Computed values

An yttrium-for-hafnium substitution (Y_Hf) in monoclinic hafnium dioxide (defect charge of -1) was studied in r2SCAN meta-GGA (remark: such values missed their lab check, which had only other elements; the frozen core may make Hf's shifts 10 to 20% too large), where its initial-state chemical shift of the hafnium 4f binding energy for one atom 3.3 Å from the centre of the defect, referenced to the perfect lattice equals -0.31 eV, its average initial-state Hf 4f core-level shift (CLS, binding-energy scale) from pristine bulk for 2 atoms in the shell 3.4 Å from the defect center, lower in value of the shell's 2 environments equals -0.28 eV, its average initial-state Hf 4f core-level shift (CLS, binding-energy scale) from pristine bulk for 2 atoms in the shell 3.4 Å from the defect center, higher in value of the shell's 2 environments equals -0.20 eV and its initial-state Hf 4f BE shift vs. the perfect crystal (avg. of 2 atoms, 3.5 Å from defect center) equals -0.21 eV.